Simulation summary

Q: What does r2SCAN+rVV10 give for the reaction [C5H9O2]* + HfCl4 → Cl* + [C5H9O2]HfCl3 at a full inhibitor layer of pivalic acid (bound by tBuCOOH + OH* → C5H9O2* + H2O; 2.8 per nm²), less one molecule per cell, on a-SiO2 with a surface OH coverage of 4.1 per nm² (1.45 nm² cell) (remark: one patch of a glass that a learned potential made; the slab has a lower form)?
A: The Bader charge of the reacting Si atom at the transition state is 3.32 e, the Bader charge of the reacting O atom at the transition state is -1.37 e, the Bader charge of the reacting Hf atom at the transition state is 2.53 e and the Bader charge of the reacting Cl atom at the transition state is -0.67 e.

Q: What does scalar-relativistic MP2 give for a two-atom system of uncharged Tc and Hf in free space (lowest electronic state found, spin-unrestricted) (remark: less sure, as one determinant describes the pair poorly; unlike r2SCAN's)?
A: The net number of unpaired spins (2 Å apart) is 3.

Task: estimate the r2SCAN + Landauer transport result for Ti at the (11-23)[1-100] symmetric tilt grain boundary in hcp Ru (substituting for Ru, 1.21 solute atoms per nm²) (remark: this method missed its lab check on pure metals' clean boundaries; may not be converged).
Answer: specific resistance added to the clean boundary's 0.004 fΩ m², specific resistance 0.653 fΩ m², mean electron reflection probability 53.2 % and Landauer conductance per area 0.8150 ×10¹⁵ S/m²

Q: What does optB88-vdW//rev-vdW-DF2 give for Mo(111) with adsorbed Al(CH3)I2 (remark: the same calculation in rev-vdW-DF2 missed its lab check)?
A: The adsorption energy (negative if bound) is -3.93 eV and the formation energy (against Al(s), CH4(g), HI(g) and H2(g)) is -5.44 eV.

Task: estimate the HSE06 on r2SCAN geometries result for an O atom (bonded to 3 Ga; 2.47 Å from the defect) at an O vacancy (charge 0; the missing O was bonded to 1 In, 1 Ga and 1 Zn; nearest metals Ga at 1.5 Å, Zn at 1.7 Å, In at 2.1 Å, Ga at 2.8 Å and Ga at 3.3 Å) in reduced-density amorphous InGaZnO4 (ρ = 5.53 g cm⁻³) (remark: such values missed their lab check; a learned potential made the glass).
Answer: quadrupole coupling C_Q of ¹⁷O 5.59 MHz

Q: What does r2SCAN+rVV10 give for cobalt cluster containing 6 atoms, supported on copper(100) (unreacted with the surface) (remark: this method missed its lab check)?
A: The energy of the heaped or upright form less the flat-lying form is 0.40 eV.

Q: What does rev-vdW-DF2 give for the reaction cyclo[C(CH)CHCHCHCH]* → cyclo[CCHCHCHCH]* + CH* on Ni-terminated δ-Ni2Si(100) (axes b < a < c)?
A: The C-C distance in the transition state (breaking bond) is 2.00 Å, the magnitude of the transition state's imaginary frequency (rigid slab) is 366 cm-1, the net Bader charge on the adsorbate in the transition state is -1.19 e and the zero-point correction to the forward barrier is -0.10 eV.

Q: What does HSE06 on r2SCAN geometries give for cadmium telluride (F-43m, no. 216) (in tension along [100], other stresses relaxed) (remark: past the first instability in r2SCAN; on a coarse k-mesh that may miss the band edges)?
A: The band gap (at r2SCAN's highest stress) is 0.00 eV.

Q: What does optB86b-vdW on r2SCAN geometries give for a substitutional Al impurity at the Ta site in tantalum hemicarbide (P-3m1, no. 164) (rich limits set by the pure elements or spontaneous vacancies, ignoring other compounds) (remark: not checked against measurements)?
A: The solution energy (Ta-rich, Al from bulk Al) is 1.75 eV and the solution energy (C-rich, Al from bulk Al) is 0.75 eV.

Task: estimate the r2SCAN-D4//ωB97X-D3(BJ) result for the gas-phase dissociative electron attachment e⁻ + CH2FCHF → CH2FCH⁻ (as loosely held pieces) + F (parent molecule: 1,2-difluoroethyl radical) (remark: not checked against measurements).
Answer: thermochemical threshold energy at 0 K 3.18 eV

Task: estimate the r2SCAN-D4//ωB97X-D3(BJ) result for the LaCl(SH) + Cl⁺ + 2e⁻ channel in the electron ionization of gas-phase LaCl2(SH) (remark: not checked against measurements).
Answer: thermochemical threshold energy at 0 K 18.33 eV

Q: What does DD-r2SCAN give for a substitutional Ag impurity at the Si site in zinc blende Si0.5Ge0.5 (F-43m, no. 216) (an ordered alloy, in its lowest form at each charge) (remark: the spin is unsure; not checked against measurements)?
A: The relaxation volume (charge +1, Fermi level at the valence band top) is 7.4 Å³, the relaxation volume (charge +1, Fermi level at the conduction band bottom) is 4.8 Å³, the slope of the formation energy with tensile biaxial strain in the (001) plane (charge +1, Fermi level at the valence band top) is -52 meV/%, the slope of the formation energy with tensile strain under uniaxial stress along [110] (charge +1, Fermi level at the valence band top, minimum over orientations) is -53 meV/% and the slope of the formation energy with tensile strain under uniaxial stress along [110] (charge +1, Fermi level at the valence band top, maximum over orientations) is 3 meV/%.

Task: estimate the ωB97M-V//ωB97X-D3(BJ) result for the gas-phase dissociative ionization e⁻ + B(iPr)Cl2 → BCl2⁺ + iPr + 2 e⁻ (remark: not checked against measurements).
Answer: thermochemical threshold energy at 0 K 11.49 eV

Task: estimate the LDA result for O-deficient Y-doped monoclinic HfO2 (P21/c), 6.25% of cations replaced by Y, 1.56% of O sites vacant to balance the dopant and 3.12% more vacant and uncompensated (stress-free, one quasi-random Hf30Y2O61 cell) (remark: not checked against measurements; an electronic state is unsure).
Answer: energy relative to the polar Pca21 phase -27.0 meV per formula unit

Task: estimate the rev-vdW-DF2 result for surface-bound CH3O on the mixed Al/Rh-terminated (110) plane of RhAl (1.01 nm² cell) (remark: the surface itself rearranges).
Answer: work function (7.9 per nm²) 3.20 eV, mean Bader charge per adsorbate (7.9 per nm²) -0.85 e, work function (8.9 per nm²) 3.24 eV, mean Bader charge per adsorbate (8.9 per nm²) -0.84 e, work function (9.9 per nm²) 2.97 eV and mean Bader charge per adsorbate (9.9 per nm²) -0.84 e

Task: estimate the r2SCAN-D4/SMD//B3LYP-D4 result for the aqueous cleavage of the Si-N bond of Si(NH2)2F-NHSiH3 (a cluster model of silicon nitride) by HF (no further explicit waters, etchant at 1 mol/L, associative path) (remark: this method missed its lab check).
Answer: Gibbs energy of the reactant complex relative to the separated reactants (25 °C) -16.8 kJ/mol, Gibbs energy of the first transition state relative to the separated reactants (Si-F forms and H transfer, 25 °C) 41.3 kJ/mol, Gibbs energy of the intermediate relative to the separated reactants (adduct, 25 °C) -45.9 kJ/mol, Gibbs energy of the second transition state relative to the separated reactants (Si-N breaks, 25 °C) -45.5 kJ/mol and Gibbs energy of the product complex relative to the separated reactants (25 °C) -55.2 kJ/mol

Q: What does r2SCAN + one-dimensional multiphonon theory with HSE06 coupling give for a substitutional Os impurity at the Hf site in m-hafnia (net spin 1 μB at charge -1 and 0 μB at charge -2) (remark: the carrier changes its orbital on the way; such values missed their lab check badly, and real capture can be far faster)?
A: The direct multiphonon capture cross-section at 300 K (electron capture at charge -1) is 8.5e-17 cm².

Q: What does HSE06 give for Y adsorbed on free-standing single-layer h-BN (remark: such sites, shapes and spins missed their lab check)?
A: The net spin moment (charge +2) is 1 μB, the distance from the Y atom to its nearest neighbour, N (charge +2) is 2.46 Å, the Bader charge of the Y atom (charge +2) is 1.63 e, the net spin moment (charge +1) is 2 μB, the distance from the Y atom to its nearest neighbour, N (charge +1) is 2.60 Å and the Bader charge of the Y atom (charge +1) is 0.99 e.

Q: What does r²SCAN give for SnS-type monolayer SnS (at +4% strain along the zigzag axis with the other axis held, relaxed from a polar start) (remark: not checked against measurements)?
A: The valence band maximum relative to the vacuum above is -5.099 eV and the conduction band minimum relative to the vacuum above is -3.030 eV.

Task: estimate the rev-vdW-DF2 result for manganese replacing one host atom in the outermost plane of the tantalum (110) surface (remark: a lower magnetic state may have been missed).
Answer: height of Mn above the clean surface's top atoms -0.30 Å, displacement of Mn from the lattice site 0.30 Å, distance from Mn to the nearest Ta 2.50 Å, Bader charge of Mn -0.55 e and largest displacement of a host atom 0.15 Å

Task: estimate the rev-vdW-DF2 result for the reaction W((CH3)3CN)2* + O* → W(CH3C(CH2)(CH3)N)((CH3)3CN)* + OH* on W(110) (remark: this method missed its lab check).
Answer: activation barrier from the separately adsorbed reactants 1.48 eV

Q: What does PBEsol ΔSCF on r2SCAN geometries give for an N atom (bonded to 6 Ti at 2.08 to 2.15 Å; 3.0 Å from the defect's centre; 1.1 Å into the electrode from the electrode's outer plane that the polarization points away from) at an O vacancy (1.3 Å outside the electrode's outer plane that the polarization points away from) in a stack of orthorhombic-phase Hf0.5Zr0.5O2 with TiN(111) top and bottom electrodes and 5.6 O atoms added per nm² (remark: atoms' shifts narrowly missed their lab check; one small model of the interface; the oxide has a head-to-head domain wall)?
A: The core-level N 1s binding energy (from the Fermi level, calibrated to one measured line) is 397.70 eV, the core-level N 1s binding-energy shift (relative to the mean line inside the electrode without the defect) is 0.46 eV, the initial-state part of the N 1s shift (relative to the mean line inside the electrode without the defect) is 0.34 eV and the final-state (screening) part of the N 1s shift (relative to the mean line inside the electrode without the defect) is 0.12 eV.

Q: What does RPBE//r2SCAN+rVV10 give for the reaction GeH4(g) → GeH3* + H* (dissociative adsorption; GeH3 goes to the P atom and H to the Ge atom) at the two atoms of one dimer (bare Ge and bare P) on clean (001) surface of germanium with 2×1 periodicity (2.56 nm² cell) (remark: r2SCAN+rVV10 missed its lab check on barriers)?
A: The activation barrier (from the adsorbed state) is 0.58 eV, the transition-state energy (relative to the separated reactants) is 0.59 eV and the reverse barrier is 1.36 eV.

Q: What does r2SCAN-D4/SMD//B3LYP-D4 with 12 explicit outer waters give for C2H3N3 binding to [Pb(H2O)6]²⁺ in water (giving [Pb(C2H3N3)(H2O)5]²⁺ + H2O) (ligand, in any protonation state: 1,2,4-triazole) (remark: the same calculation in ωB97M-V/SMD missed its lab check; the method's mean absolute error on like measurements is 1.9 log units)?
A: The log10 of the binding constant at 25 °C is 1.5.